DFT results

Q: What does LAK + Landauer transport give for the fcc Rh(111) / Rh2Si-terminated MnP-type RhSi(101) junction (listed bottom to top, 12:3 surface-cell match, strain ≤ 2.4%, close-packed rows parallel) (remark: the same calculation in r2SCAN missed its lab check on sharp joins of pure metals; an idealized interface; may not be converged; sensitive to the cell, as the crystal has few channels)?
A: The RA is 5.72 fΩ m², the mean probability of electron backscattering into the lower Rh for incidence from that side is 94.7 %, the R̄ (incident from the upper RhSi) is 38.4 % and the area-normalized Landauer conductance is 0.1164 ×10¹⁵ S/m².

Q: What does harmonic transition-state theory on optB88-vdW//rev-vdW-DF2 give for CH2C(CH)CH2* + O* → CH2C(C)CH2* + OH* on Mo(111) (remark: the same calculation in rev-vdW-DF2 missed its lab check on barriers)?
A: The log10 of the forward rate constant in s⁻¹ at 200 °C, per site at unit coverages is 4.4, the log10 of the forward rate constant in s⁻¹ at 300 °C, per site at unit coverages is 6.0, the log10 of the forward rate constant in s⁻¹ at 400 °C, per site at unit coverages is 7.0 and the log10 of the reverse rate constant in s⁻¹ at 300 °C, per site at unit coverages is 7.1.

Q: What does ωB97X-D3(BJ) give for gaseous Mo(CO)2(PF3) (name: dicarbonyl(trifluorophosphine)molybdenum)?
A: The Hirshfeld charge of the molybdenum atom is 0.43 e, the Hirshfeld fragment charge of each CO ligand is -0.18 e and the Hirshfeld charge on the PF3 ligand is -0.08 e.

Task: estimate the HSE result for the •Ga≡N3 defect near the interface of SiO2 on polar-face GaN (0.7 Å into the GaN from interface 1, the Ga face, (0001), of GaN against SiO2, total charge 0, reaction: Ga-H + H′2 → Ga-H′ + HH′) (remark: one path at one site in one model; an end point may not be fully relaxed; the path dips below its end; not checked against measurements).
Answer: relative energy of the final state (zero = neutral passivated site alone + H2 gas) 0.14 eV

Task: estimate the LDA result for a parallel bilayer of ZrS2 on H-MoTe2 in AbA AbC stacking (atomic planes listed from the bottom, A/B/C for anions, layers strained to share one in-plane unit cell) (remark: not checked against measurements; rough, as the gap is nearly or fully closed).
Answer: energy difference ΔE with respect to the AbA BcA stacking order 94.77 meV per unit cell, interlayer spacing d (between the facing atomic planes) 3.603 Å and electrostatic potential offset between vacuum plateaus (top minus bottom) -568.2 mV

Q: What does optB88-vdW//rev-vdW-DF2 give for HCOOH(ads) → COOH(ads) + H(ads) on Rh(111) at a CH2CHCH2 precoverage of 3.0 nm⁻² (1.01 nm² of surface per periodic cell) (remark: the same calculation in rev-vdW-DF2 missed its lab check on clean surfaces' barriers; the clean surface's value is doubtful)?
A: The ΔE_a,app (covered − clean), with gas-phase reference states is 0.00 eV.

Q: What does B2GP-PLYP-D3(BJ)//ωB97X-D3(BJ) give for the gas-phase dissociation BCl2(NHMe) → BCl(NHMe) + Cl (remark: not checked against measurements)?
A: The bond dissociation energy D_0 is 5.12 eV.

Q: What does r²SCAN give for a vacancy of O in monoclinic HfO2 in P21/c (on the O site with 4 Hf neighbours at a mean 2.20 Å, net spin 0 μB at charge 0 and 1 μB at charge -1) (remark: such energies were too low in their lab check)?
A: The vertical optical transition energy for electron ionization at q = -1 is 0.84 eV.

Task: estimate the r2SCAN with a full core hole result for a random O atom in amorphous InGaZnO_x (In/Ga/Zn molar ratio 2/1/1) (pristine) (remark: such values missed their lab check; a learned potential made the glass).
Answer: O K-edge XANES centroid energy (max. of 32 sites, range 528–548 eV, broadening 1 eV, calibrated to the expt. ZnO peak) 539.04 eV, 1σ width of the distribution of O K-edge spectral centroids over 32 absorbing sites 0.26 eV, average centre of mass of the K-edge X-ray absorption spectra of the 4 oxygen atoms bound to 2 In and 1 Ga, taken between 528 and 548 eV with 1 eV broadening on an energy axis calibrated to the measured ZnO peak 538.79 eV, E_centroid (O K-edge XAS, 528–548 eV, 1 eV broadening, calibrated to expt. ZnO peak, avg. of the 4 sites bonded to 2 In + 1 Ga + 1 Zn) 538.61 eV, normalized first moment of the O K-edge absorption spectrum over 528–548 eV (1 eV broadening, calibrated to the measured ZnO peak, 4-site average for O bound to 3 In) 538.17 eV and average centre of mass of the K-edge X-ray absorption spectra of the 5 oxygen atoms bound to 3 In and 1 Zn, taken between 528 and 548 eV with 1 eV broadening on an energy axis calibrated to the measured ZnO peak 538.26 eV

Task: estimate the harmonic transition-state theory on optB88-vdW//rev-vdW-DF2 result for the reaction CH3C* + O* → CH2C* + OH* on Co(0001) (remark: the same calculation in rev-vdW-DF2 missed its lab check on barriers).
Answer: log10 of the forward rate constant in s⁻¹ at 200 °C, per site at unit coverages -0.7, log10 of the forward rate constant in s⁻¹ at 300 °C, per site at unit coverages 1.6, log10 of the forward rate constant in s⁻¹ at 400 °C, per site at unit coverages 3.3 and log10 of the reverse rate constant in s⁻¹ at 300 °C, per site at unit coverages 6.3

Q: What does rev-vdW-DF2//r2SCAN+rVV10 give for (cyclopentadienyl)tris(dimethylamido)hafnium adsorbed on a full inhibitor layer of CF3COOH (bound by CF3COOH → C2O2F3* + ½ H2; 6.3 per nm²), less one molecule per cell, on clean (0001) surface of ruthenium (cell footprint 1.57 nm²) (remark: not checked against measurements; the adsorbed precursor is ionized, so this holds only at about one per cell)?
A: The molecular E_ads, negative for exothermic adsorption is -0.78 eV.

Task: estimate the rev-vdW-DF2 result for *CH2CN → *CHCN + *H on the N/Ti-terminated TiN(100) facet.
Answer: d_TS(C-H), breaking bond 1.53 Å, abs(ν_imag) at the TS, rigid slab 1129 cm^-1, net adsorbate charge at the transition state from Bader analysis -0.70 e and zero-point energy correction to the forward activation energy -0.14 eV

Q: What does scalar-relativistic LDA give for an isolated pair of neutral Ni and In atoms (lowest electronic state found, relative to the separate atoms) (remark: not checked against measurements)?
A: The interaction energy ΔE_int at 1.3 Å is 36.13 eV, the interaction energy ΔE_int at 1.4 Å is 21.48 eV, the interaction energy ΔE_int at 1.5 Å is 12.22 eV, the interaction energy ΔE_int at 1.6 Å is 6.326 eV, the interaction energy ΔE_int at 1.8 Å is 0.204 eV and the interaction energy ΔE_int at 2 Å is -2.129 eV.

Q: What does r2SCAN-D4/SMD//B3LYP-D4 give for the aqueous cleavage of the Si-O bond of Si(OSi(OH)3)(OH)2-OSi(OH)3 (a cluster model of SiO2) by water (3 further explicit waters, in pure water, an alternative to the lowest path found, associative path) (remark: this method missed its lab check)?
A: The Δ‡G at 25 °C (greatest increase from the reactants or any preceding local minimum) is 79.5 kJ mol⁻¹.

Q: What does r2SCAN+rVV10 give for a full inhibitor layer of pyridine (bound by pyridine → pyridine*) on amorphous SiO2 surface bearing 4.1 OH groups per nm² (in-plane cell area 1.45 nm², areal density of 2.1 molecules/nm²) (remark: one more molecule would fit; one patch of a glass that a learned potential made; the slab has a lower form; this layer may not form)?
A: The slab E_HOMO (vacuum level = 0) is -6.41 eV and the energy of the slab's lowest empty electronic level with the vacuum level at zero is -1.79 eV.

Q: What does B2GP-PLYP-D3(BJ)//ωB97X-D3(BJ) give for the gas-phase dissociative electron attachment e⁻ + MgCl(NHtBu) → MgCl⁻ + NHtBu (remark: not checked against measurements)?
A: The thermochemical onset at 0 K is 1.80 eV.